{"compound": "polar o-Hf0.5Zr0.5O2 with 25% of the cations replaced by Ti", "system": "0 GPa, Hf12Zr12Ti8O64 quasirandom supercell, single configuration", "method": "DFT (LDA)", "remark": "not checked against measurements", "K_VRH [GPa]": 202, "arithmetic mean of the Voigt and Reuss shear moduli [GPa]": 106}
{"compound": "t-Hf0.5Zr0.5O2 (space group P42/nmc) co-doped with 3.12% Y and 3.12% Sc on cation sites plus 1.56% compensating V_O per O site", "system": "0 GPa, Hf15Zr15YScO63 quasirandom supercell, single configuration", "method": "DFT-r2SCAN", "remark": "the same calculation in r2SCAN+rVV10 missed its lab check; the tetragonal cell is distorted, and is tetragonal only on average", "⟨ε^S⟩, static relative permittivity": 36.3, "lowest principal static dielectric constant at constant strain": 19.8, "intermediate principal static κ at fixed strain": 38.5, "highest principal component of the static clamped-strain permittivity": 50.6}
{"compound": "Si(CH3)3(OC(CH3)(CHC(CH3)(O)))(ads) on Ru(0001)", "method": "r2SCAN+rVV10//rev-vdW-DF2", "remark": "the same calculation in rev-vdW-DF2 missed its lab check on binding energies", "harmonic Gibbs free energy of adsorption at 10 Pa and 200 °C [eV]": -1.45, "harmonic Gibbs free energy of adsorption at 10 Pa and 300 °C [eV]": -1.10, "harmonic Gibbs free energy of adsorption at 10 Pa and 400 °C [eV]": -0.76}
{"compound": "short-circuited SrMoO3/BaTiO3/SrMoO3 (001) capacitor with a tetragonal P4mm film and MoO2-terminated electrodes", "system": "17 cation-containing layers, BaO facing the electrodes, cubic SrMoO3 perovskite strained into registry with the film, atomically abrupt, monodomain", "method": "r2SCAN+rVV10", "remark": "not checked against measurements; carriers spilled into the film in r2SCAN+rVV10, so barriers and fields reflect a pinned band edge, not the interface", "polarisation along the film normal at mid-thickness as a proportion of its bulk value [%]": 72}
{"compound": "PF3 on the Al/Rh-terminated (110) surface of RhAl", "method": "optB88-vdW//rev-vdW-DF2", "remark": "the same calculation in rev-vdW-DF2 missed its lab check on binding energies", "harmonic Gibbs free energy of adsorption at 10 Pa and 200 °C [eV]": -0.43, "harmonic Gibbs free energy of adsorption at 10 Pa and 300 °C [eV]": -0.18, "harmonic Gibbs free energy of adsorption at 10 Pa and 400 °C [eV]": 0.07}
{"compound": "gas-phase dissociation SnCl4(PMe3)⁺ (in loosely held pieces) → SnCl4⁺ + PMe3", "method": "ωB97M-V//ωB97X-D3(BJ)", "remark": "not checked against measurements", "dissociation energy at 0 K [eV]": 3.86}
{"compound": "gaseous Pt(O2CH)", "system": "name: (formato)platinum", "method": "binary-encounter-Bethe (BEB) theory on Hartree-Fock orbitals with an ωB97M-V threshold", "remark": "not checked against measurements; its ionization threshold is unsure; Hartree-Fock's electronic state may differ from DFT's", "total ionisation cross section σ_ion for 70 eV electrons [Å²]": 10.7, "total ionisation cross section σ_ion for 100 eV electrons [Å²]": 10.7, "total ionisation cross section σ_ion for 200 eV electrons [Å²]": 9.07, "total ionisation cross section σ_ion for 500 eV electrons [Å²]": 5.62, "total ionisation cross section σ_ion for 1000 eV electrons [Å²]": 3.48}
{"compound": "R3m phase of InGaZnO4 with hafnium impurities occupying 6.25% of the gallium lattice sites (7.7×10²⁰ per cm³)", "system": "Ga and Zn on separate crystal planes, periodically arranged neutral dopants, cell fixed to the undoped r2SCAN one, spin-orbit interaction omitted", "method": "DFT-r2SCAN", "remark": "not checked against measurements", "Fermi level position above the conduction band edge of the undoped host in the rigid-band approximation (RBA) at the same electron count [eV]": 1.000, "Fermi-level density of states N(EF) for the same number of electrons in rigid host bands [per eV per cm³]": 1.5e+21}
{"compound": "gaseous ClNO", "system": "name: nitrosyl chloride", "method": "binary-encounter-Bethe (BEB) theory on Hartree-Fock orbitals with an ωB97M-V threshold", "remark": "not checked against measurements", "total ionisation cross section σ_ion for 100 eV electrons [Å²]": 5.81, "total ionisation cross section σ_ion for 200 eV electrons [Å²]": 4.77, "total ionisation cross section σ_ion for 500 eV electrons [Å²]": 2.88, "total ionisation cross section σ_ion for 1000 eV electrons [Å²]": 1.77}
{"compound": "cyclo[C(CHCH)CHCHCHCH](ads) + O(ads) → cyclo[C(CHC)CHCHCHCH](ads) + OH(ads) on Rh(111)", "method": "RPBE//rev-vdW-DF2", "Ea relative to separately adsorbed reactants [eV]": 1.38}
{"compound": "Au", "space_group": "Fm-3m", "system": "fully relaxed (001)[100] shear deformation", "method": "DFT-r2SCAN", "d(Au–Au) (most elongated Au–Au bond, shear strain γ = 6.5%) [Å]": 3.057, "d(Au–Au) (most elongated Au–Au bond, shear strain γ = 7%) [Å]": 3.073, "d(Au–Au) (most elongated Au–Au bond, shear strain γ = 10.5%) [Å]": 3.180}
{"compound": "Pt", "space_group": "Fm-3m", "system": "freestanding [111]-oriented nanowire, 0.44 nm in diameter,, 7-atom repeat unit", "method": "r2SCAN on rescaled PBEsol geometries", "remark": "this method missed its lab check on elements' work functions", "workfunction ϕ [eV]": 5.00}
{"compound": "Be-substituted rocksalt MgO (1 Be_Mg per 16-f.u. cell)", "system": "(001) film, -2% epitaxial strain, Cm phase", "method": "r2SCAN+rVV10", "remark": "not checked against measurements", "average distance from Mg to its bonded neighbors [Å]": 2.066, "min. Mg bond length [Å]": 2.004, "effective CN of Mg atoms": 5.9, "largest deviation of Mg from its ideal lattice site [Å]": 0.08, "average distance from Be to its bonded neighbors [Å]": 1.696, "min. Be bond length [Å]": 1.691}
{"compound": "amorphous GaZnO_x (Ga/Zn = 1/2)", "system": "Zn atom (neighbours O at 1.88, 1.96 and 1.98 Å; nearest metal Zn at 2.74 Å; 2.07 Å from the defect) at an O vacancy (charge +1; the missing O was bonded to 1 Ga and 2 Zn; nearest metals Ga at 1.8 Å, Zn at 2.1 Å, Zn at 2.3 Å, Zn at 3.2 Å and Ga at 3.4 Å)", "method": "DFT-r2SCAN", "remark": "a learned potential made the glass; it may ionize in a larger cell; this form is never the stable one in HSE06", "l = 0 component of the spin population in the atom's PAW augmentation sphere [electrons]": 0.020, "atomic p spin population (PAW sphere) [electrons]": 0.019, "net spin of d character in the atom's projector augmented-wave sphere [electrons]": 0.008}
{"compound": "zircon-type HfSiO4", "system": "vacancy–vacancy defect pair (Va(O)–Va(O)), charge -3, spin 1/2, about C1 symmetry, nucleus: O with 1 Si at 1.71 Å and 2 Hf at 2.08 to 2.17 Å, 3.76 Å from the atom with the most spin", "method": "DFT-HSE06", "¹⁷O Fermi contact term [MHz]": -22.6, "axial component of the ¹⁷O hyperfine tensor, (A∥ − A_iso)/2 [MHz]": -2.60, "spin density integrated over the atom's Voronoi cell [electrons]": 0.020, "local s-channel spin population (PAW-sphere projection) [electrons]": 0.002, "PAW-sphere p spin population of the atom [electrons]": 0.011}
{"compound": "R3m phase of InGaZnO4 with fluorine impurities occupying 1.56% of the oxygen lattice sites (7.7×10²⁰ per cm³)", "system": "crystal with Ga and Zn in separate layers, periodic array of neutral dopants, site beside 1 Ga and 3 Zn, at the undoped r2SCAN lattice, site symmetry 3m, no spin-orbit coupling", "method": "DFT-r2SCAN", "remark": "the same calculation in HSE06 missed its lab check; another form is close in energy, and other methods may prefer it", "calculated change in Eg with doping (host-like valence edge to host-like conduction edge) [eV]": 0.005}
{"compound": "α-cristobalite SiO2(101) with 4.9 single silanols per nm²", "system": "Al atom (in C4H10Al; bonded to 2 C, and to 2 O of the surface) of the adsorbed product of the step O-H* + AlEt3 → O-AlEt2* + C2H6, coverage 0.61 per nm²", "method": "r2SCAN+rVV10", "remark": "the product may have lower forms", "minimum bond distance r_min(Al–C) [Å]": 1.96, "longest Al–C bond length [Å]": 1.97, "d_min(Al_ads–O_surf) [Å]": 1.75, "d_max(Al–O_surf) [Å]": 2.01, "vertical offset Δz from the highest non-H atom of the pre-adsorption surface [Å]": 0.9}
{"compound": "amorphous InGaZnO_x (In/Ga/Zn molar ratio 1/3/2)", "system": "O atom (bonded to 2 Ga and 1 Zn; 2.75 Å from the defect) at interstitial H (charge -1; as H on metal; nearest metals In at 1.8 Å, Ga at 2.7 Å, Ga at 2.7 Å, Zn at 2.8 Å and Zn at 2.9 Å)", "method": "LAK on r2SCAN geometries", "remark": "such values missed their lab check; a learned potential made the glass; usually not the lowest form at this charge", "electric quadrupole coupling constant C_Q of the O-17 nucleus [MHz]": 5.25}
{"compound": "gas-phase ion-pair formation e⁻ + SiH3(nPr) → SiH2(nPr)⁺ + H⁻ + e⁻", "method": "B2GP-PLYP-D3(BJ)//ωB97X-D3(BJ)", "remark": "not checked against measurements", "thermochemical threshold Eth(0 K) [eV]": 10.24}
{"compound": "one Cd atom on free-standing monolayer 1H-TaS2 with one S vacancy in the upper face", "method": "RPBE on rev-vdW-DF2 geometries", "remark": "the same calculation in r2SCAN+rVV10 missed its lab check", "binding strength at the deepest site, measured from the isolated atom (positive if bound) [eV]": 0.46, "energy of the transition state for crossing the sheet, with the free atom as zero [eV]": 3.64, "energy relative to an adatom on the pristine sheet at its deepest site [eV]": -0.45, "saddle-point energy for permeation through the sheet, relative to an adatom on the pristine sheet [eV]": 3.65}
{"compound": "Si2N2O", "space_group": "Cmc2_1", "system": "F–F defect pair (F(O)–F(O)), charge 0, C1 symmetry, atom: the defect's F with the longer distance to its nearest Si, with 2 Si as neighbours", "method": "DFT-r2SCAN", "Einstein frequency along the stiffest axis (all other atoms fixed) [cm-1]": 463, "single-atom vibrational frequency along the axis of intermediate stiffness with all other atoms frozen [cm-1]": 276, "ν̃_E (softest axis, all other atoms fixed) [cm-1]": 236}
{"compound": "initially clean Ge(100)-p(2×2) with buckled dimers after adsorption of 3.1 Cl atoms per nm²", "system": "removal of one surface atom as GeCl(g), 1.28 nm² surface cell", "method": "RPBE//r2SCAN+rVV10", "remark": "not checked against measurements; an upper bound", "energy of removal at the most favourable site found, using surface ligands where any are needed [eV]": 3.27}
{"compound": "amorphous InGaZnO_x (In/Ga/Zn molar ratio 5/1/3)", "system": "O atom (neighbours Zn at 1.92 Å (which has 5 O), Zn at 2.04 Å (4 O), In at 2.17 Å (5 O), In at 2.18 Å (6 O); 2.52 Å from the defect) at interstitial H (charge -1; as H on metal; nearest metals In at 1.9 Å, In at 2.1 Å, Ga at 2.2 Å, Zn at 3.0 Å and Zn at 3.1 Å)", "method": "HSE06 on r2SCAN geometries", "remark": "such values missed their lab check; a learned potential made the glass; usually not the lowest form at this charge; the sign means little, as η is near 1", "electric quadrupole coupling constant C_Q of the O-17 nucleus [MHz]": 0.91, "η (EFG)": 0.90}
{"compound": "amorphous InZnO_x (In/Zn = 1/1)", "system": "O atom (bonded to 3 In and 1 Zn; 2.77 Å from the defect) at an O vacancy holding two H (charge 0; as two H on metals; the missing O was bonded to 2 In and 1 Zn; nearest metals Zn at 1.9 Å, In at 2.0 Å, In at 2.1 Å, In at 3.1 Å and In at 3.4 Å)", "method": "LAK on r2SCAN geometries", "remark": "such values missed their lab check; a learned potential made the glass; includes a lasting rearrangement of the glass", "electric quadrupole coupling constant C_Q of the O-17 nucleus [MHz]": -1.99}